Simulation summary

| Compound | Space group | Case | Method | Calculated minimum vertical band gap [eV] |
|---|---|---|---|---|
| rhombohedral CsTlO₂ | R-3m, #166 | (11-20) facet, d_slab = 3.5 Å | HSE06 | 3.232 |
| IrAsTe | P21/c | (010) surface, 12.3 Å film | HISS+SOC | 0.744 |
| tetragonal KNaLaNbO₅ | P4/nmm, #129 | - | HSE06 | 5.147 |
| monoclinic La₂YScO₆ | P2₁/c, #14 | (010) facet, d_slab = 5.9 Å | HSE06 | 4.400 |